Computed values

When the gallium–germanium complex (Ga_Al–Ge_Al) in corundum (Al2O3) (charge 0, spin 1/2, about C3 symmetry, nucleus: Ga with 6 O at 1.90 to 2.05 Å, part of the defect, 2.79 Å from the atom with the most spin) is calculated with r2SCAN on HSE06 geometries (remark: this charge is never the stable one), the ⁶⁹Ga quadrupole coupling constant is 11.5 MHz and the N↑ − N↓ in the atom's Voronoi cell is -0.002 electrons. When Ir on Al's site in AlSb (space group F-43m) is calculated with r2SCAN+rVV10 with HSE06 band edges (remark: spin-orbit coupling matters here, and is left out; less sure for a partly filled d or f shell), the (+1/0) thermodynamic transition level above the valence band edge is 0.64 eV, the (+1/0) thermodynamic transition level below the conduction band edge is 1.12 eV, the (0/−1) thermodynamic transition level above the valence band edge is 1.04 eV, the (0/−1) thermodynamic transition level below the conduction band edge is 0.72 eV, the (−1/−2) thermodynamic transition level above the valence band edge is 1.46 eV and the (−1/−2) thermodynamic transition level below the conduction band edge is 0.30 eV. We ran HSE06 on r2SCAN geometries on an O atom (bonded to 3 In and 1 Zn; to 3 In and 2 Zn without the defect; 3.20 Å from the defect) at an O vacancy (charge 0; the missing O was bonded to 3 In and 2 Zn; nearest metals Zn at 1.6 Å, In at 1.9 Å, In at 2.4 Å, Zn at 2.4 Å and In at 2.7 Å) in amorphous ternary oxide containing indium and zinc in a mole ratio of 1 to 2 (remark: such values missed their lab check; a learned potential made the glass; includes a lasting rearrangement of the glass) and found that its ¹⁷O QCC (C_Q) is 2.24 MHz. We ran G0W0@ωB97X-D3(BJ)//ωB97X-D3(BJ) on gaseous Ru(acac)2 (name: bis(acetylacetonato)ruthenium) (remark: not checked against measurements) and found that its EB of occupied level 1 (numbered from the HOMO, degenerate levels grouped) is 6.9 eV, its EB of occupied level 2 (numbered from the HOMO, degenerate levels grouped) is 7.3 eV, its EB of occupied level 3 (numbered from the HOMO, degenerate levels grouped) is 7.8 eV, its EB of occupied level 4 (numbered from the HOMO, degenerate levels grouped) is 7.9 eV, its EB of occupied level 5 (numbered from the HOMO, degenerate levels grouped) is 8.2 eV and its EB of occupied level 6 (numbered from the HOMO, degenerate levels grouped) is 8.7 eV. When Mo on Pd's site in Pd2Si (space group P-62m) (the lowest of the inequivalent sites) is calculated with DFT-r2SCAN (remark: not checked against measurements), the heat of solution of molybdenum (references: bulk Mo and bulk Pd) is 1.74 eV. When the first-order saddle point along the gas-phase abstraction path from SnCl2 + GeH3 to SnCl + GeH3Cl (on the S = 1/2 spin surface) is calculated with ωB97X-D3(BJ), the imaginary frequency magnitude is 202 cm⁻¹, the Sn–Ge bond length (additional bond between the reactants) is 2.95 Å, the Mayer bond order of the extra tin–germanium bond connecting the two reactant fragments is 0.49, the Hirshfeld fragment charge (first reactant) is -0.13 e and the fragment spin population of reactant 1 is 0.71. When the isolated Ru adatom on Mg(0001) at an A step (square microfacet) is calculated with r2SCAN+rVV10 (remark: this method missed its lab check on barriers; the adatom is metastable, as it's lower once it enters or rearranges the surface; it may sink or react before it hops), the upper-terrace surface diffusion activation energy, hop mechanism is 0.076 eV, the diffusion barrier for hopping along the lower step edge is 0.811 eV, the energy barrier for an adatom at the upper step edge to descend by exchange with a step-edge atom is 0.076 eV and the saddle-point energy for step descent by exchange relative to the terrace-diffusion saddle point is 0.000 eV. When an O atom (bonded to 1 In, 1 Ga and 1 Zn; 3.48 Å from the defect) at an O vacancy with one H 4.0 Å away (charge -1; as H on metal; the missing O was bonded to 2 In and 1 Ga; the metals nearest to the vacant site are Zn at 1.7 Å, In at 2.0 Å, In at 2.5 Å, Zn at 3.0 Å and Ga at 3.5 Å) in a-InGaZnO4 model prepared by cooling at 270 K/ps is calculated with DFT-r2SCAN (remark: not checked against measurements; a learned potential made the glass; it may ionize in a larger cell; metals trap two of the electrons, and in HSE06 such forms are almost never as stable as charge +1; without the cell's charged background, about 0.2 eV higher per unit of positive charge; with the core hole its sign may differ), the initial-state O 1s core-level shift (CLS) from the mean O binding energy in the defect-free film is 0.11 eV and the O 1s BE shift (initial state only, same atom, defective minus pristine) is 0.08 eV. When Mg on Zr's site next to Mg on Zr's site in monoclinic ZrO2 (space group P21/c) (in its lowest form at each charge) is calculated with DD-r2SCAN (remark: the pair may not be bound; not checked against measurements), the minimum principal component of the elastic dipole tensor, charge state -4, Fermi level at the valence band maximum (positive for expansion) is -3.2 eV, the middle principal elastic dipole moment at charge -4, Fermi level at VBM (sign convention: positive expands the crystal) is 0.7 eV and the largest principal value of the elastic dipole tensor in charge state -4 with the Fermi level at the VBM (positive for lattice expansion) is 17.0 eV. We ran ωB97M-V/C-PCM//B3LYP-D4 on the aqueous cleavage of the Si-O bond of Si(CH3)2-O in the ring Si(CH3)2O(SiH2O)3 (a cluster model of a low-k organosilicate) by acid hydrolysis with H3O⁺ (3 further explicit waters, etchant at 1 mol/L, associative path) (remark: this method missed its lab check; in ωB97M-V/SMD it lies below a neighboring minimum, so is no barrier from that side; probably too high, as the hydronium must stay beside the bond) and found that its G_rel of transition state 2 (H transfer and Si–O bond rupture, 25 °C, zero at the isolated reactants) is 101.3 kJ/mol. When a surface Hf atom (bonded to 6 O, and to Cl of the adsorbate; 3.1 Å below the adsorbate-free surface's top heavy atom) beside intact adsorbed Si2Cl6 on amorphous HfO2 with a surface OH density of 6.7 nm⁻² (at a coverage of 0.84/nm²) is calculated with HSE06 ΔSCF on r2SCAN+rVV10 geometries (remark: its lab check passed, but had no case like this; one small patch, and a learned potential made the glass; at best metastable, as a reacted form is lower; less sure for a transition metal in a compound), the XPS chemical shift of Hf 4f7/2 from the substrate component is 0.58 eV. We ran PBEsol (partly with r2SCAN force constants) + T-matrix and Boltzmann transport on a calcium-for-carbon substitution (Ca_C) in 4H-CSi (space group P6_3mc, no. 186) (4H, C(h) site, q = +2, Ca off-center, no phonon–carrier scattering, orientational average) (remark: the same calculation in r2SCAN missed its lab check on dopants that give free carriers; the defect's scattering is probably a little low; may not be converged in the phonon mesh; rough, as its electronic state depends on the k-points) and found that its defect density required to reduce the lattice thermal conductivity by 10% at 300 K is 1.4e+18 cm^-3 and its defect density required to reduce the lattice thermal conductivity by 50% at 300 K is 2.8e+19 cm^-3. When a Ga atom (bonded to 4 O; 3.77 Å from the defect) at an O vacancy (charge +2; the missing O was bonded to 3 Ga; nearest metals Ga at 1.9 Å, Ga at 1.9 Å, Ga at 2.1 Å, Ga at 3.2 Å and Zn at 3.5 Å) in amorphous ternary oxide containing gallium and zinc in a mole ratio of 2 to 1 is calculated with HSE06 on r2SCAN geometries (remark: such values missed their lab check; a learned potential made the glass; includes a lasting rearrangement of the glass), the gallium-71 quadrupolar coupling C_Q is -11.1 MHz. We ran optB88-vdW//rev-vdW-DF2 on the reaction Rh(C2H4)2(acac)(g) + 43/6 O3(g) → Rh(s) + 7 CO2(g) + 2 CO(g) + 15/2 H2O(g) (acac: acetylacetonate) (remark: this method missed its lab check, putting depositions too far uphill) and found that its ΔE_elec of reaction is -52.52 eV, its Gibbs reaction energy at 200 °C, all gases at 1 bar each is -58.06 eV, its Gibbs reaction energy at 300 °C, all gases at 1 bar each is -59.24 eV and its Gibbs reaction energy at 400 °C, all gases at 1 bar each is -60.40 eV. We ran PBEsol on HSE06 geometries on the silicon–titanium complex (Si_N–Ti_Si) in β-N4Si3 (space group P6_3/m, no. 176) (charge 0, spin 1/2, on the N site with 3 Si at a mean 1.73 Å, about Cs symmetry, nucleus: Ti with 4 N at 2.15 to 2.52 Å and 1 Si at 2.32 Å, part of the defect and with the most spin) (remark: not checked against measurements) and found that its ⁴⁷Ti quadrupolar coupling constant is 66.9 MHz. When a Ga atom (bonded to 5 O; to 4 O without the defect; 3.14 Å from the defect) at interstitial H (charge -1; as a hydroxyl; nearest metals In at 2.4 Å, Ga at 2.6 Å, In at 2.8 Å, Ga at 3.1 Å and Ga at 3.3 Å) in amorphous ternary oxide containing indium and gallium in a mole ratio of 1 to 1 is calculated with DFT-r2SCAN (remark: such values missed their lab check; a learned potential made the glass; metals trap two of the electrons, and in HSE06 such forms are almost never as stable as charge +1), the gallium-71 quadrupolar coupling C_Q is 20.5 MHz and the quadrupole asymmetry parameter η is 0.27.